HSE06 gives a neutral selenium antisite on the lead site (site 2 of 2) in Pb6SSe3Te2 (C2/m, #12) (36-atom simulation cell, with respect to the elemental phases) (remark: doubtful) a formation energy of 1.8 eV.
TM gives a neutral antimony antisite on the phosphorus site (site 3 of 3) in Al2B2P3Sb (R3m, #160) (32-atom simulation cell, with respect to the elemental phases) (remark: doubtful: it includes the strain energy of another functional's geometry) a formation energy of 0.3 eV.
LDA predicts that a neutral chlorine self-interstitial in AsBr2ClSr3 (P4/mmm, #123) (28-atom simulation cell, with respect to the elemental phases) (remark: doubtful: it includes the strain energy of another functional's geometry) has a formation energy of -2.3 eV.
HSE06 predicts that the neutral tellurium vacancy (site 2 of 5) in STe5Zn6 (Pm, #6) (24-atom simulation cell, with respect to the elemental phases) (remark: doubtful: it includes the strain energy of another functional's geometry) has a formation energy of 3.3 eV.
PBEsol predicts that a neutral magnesium antisite on the nickel site in MgNi4Sc (F-43m, #216) (24-atom simulation cell, with respect to the elemental phases) has a formation energy of 1.2 eV.
r²SCAN predicts that a neutral titanium antisite on the niobium site (next to 4 Nb, 2 Ta and 2 Ti) in Nb3TaTi (P-1, #2) (30-atom simulation cell, with respect to the elemental phases) has a formation energy of 0.2 eV.
SevenNet-l3i5 (machine-learned potential) predicts that a neutral F interstitial in Rb2KPdF6 (I4/m) (30-atom cell, from the pure elements) has a formation energy of -1.1 eV.
r2SCAN+rVV10 gives neutral carbon in an interstitial position in FeNi3 (Cm, #8) (Ni-rich environment, 32 atoms per supercell) (remark: doubtful: it includes the strain energy of another functional's geometry) a formation energy of 1.2 eV.
SOGGA predicts that a neutral platinum antisite on the rhodium site (site 1 of 2) in PtRh2Ru (I-4m2, #119) (32-atom simulation cell, with respect to the elemental phases) (remark: doubtful: it includes the strain energy of another functional's geometry) has a formation energy of -0.1 eV.
PBEsol predicts that neutral hydrogen in an interstitial position in Ge5Si8Sn (R3m, #160) (42-atom simulation cell, with respect to the elemental phases) has a formation energy of 1.1 eV.
SevenNet-l3i5 (machine-learned potential) gives a neutral phosphorus antisite on the iron site in FePTa4 (P4/mcc, #124) (24-atom simulation cell, with respect to the elemental phases) a formation energy of -1.9 eV.
OFR2 predicts that a neutral titanium antisite on the thorium site in O6ThTiZr (Cm, #8) (36-atom simulation cell, with respect to the elemental phases) (remark: doubtful: it includes the strain energy of another functional's geometry) has a formation energy of 4.1 eV.
optB86b-vdW predicts that the neutral rhodium vacancy in Rh3SiY2 (P63/mmc, #194) (36-atom simulation cell, with respect to the elemental phases) (remark: doubtful: it includes the strain energy of another functional's geometry) has a formation energy of 2.6 eV.
HSE06 predicts that the neutral antimony vacancy (site 1 of 2) in ordered Ga0.5Al0.5Sb (C222, #21) (24-atom simulation cell, with respect to the elemental phases) (remark: doubtful: it includes the strain energy of another functional's geometry) has a formation energy of 3.6 eV.
PET-OMAD-S (machine-learned potential) predicts that the neutral zirconium vacancy in CuMgPdZr (F-43m, #216) (32-atom simulation cell, with respect to the elemental phases) has a formation energy of 2.8 eV.
LDA predicts that a neutral germanium antisite on the strontium site in GeSe3Sr (C2/m, #12) (30-atom simulation cell, with respect to the elemental phases) (remark: doubtful: it includes the strain energy of another functional's geometry) has a formation energy of 4.4 eV.